Simulation summary

Within PET-OMat-S+D3(BJ) (machine-learned potential), In2PBr in Pmn21 (remark: without LO-TO splitting) is found to have a highest zone-center phonon frequency of 276 cm⁻¹.
YTaC2 in R-3m was studied in r2SCAN meta-GGA (remark: without LO-TO splitting), where its highest zone-center phonon frequency equals 687 cm⁻¹.
In3Al2PAs4 in R3m was studied in GGA-PBE (remark: without LO-TO splitting), where its highest zone-center phonon frequency equals 361 cm⁻¹.
TiNiSi4 in P4/mmm was studied in GGA-PBEsol (remark: without LO-TO splitting), where its highest zone-center phonon frequency equals 396 cm⁻¹.
AuZnGa in P-62m was studied in SevenNet-0 (machine-learned potential) (remark: without LO-TO splitting), where its highest zone-center phonon frequency equals 157 cm⁻¹.
Within GGA-PBEsol, Ti2CuAl in Pmmm (remark: without LO-TO splitting) is found to have a highest zone-center phonon frequency of 344 cm⁻¹.
MoGaSi in P3212 was studied in GGA-PBE (remark: without LO-TO splitting), where its highest zone-center phonon frequency equals 344 cm⁻¹.
PtCu5 in Cmmm was studied in MEAM (force field) (remark: without LO-TO splitting), where its highest zone-center phonon frequency equals 209 cm⁻¹.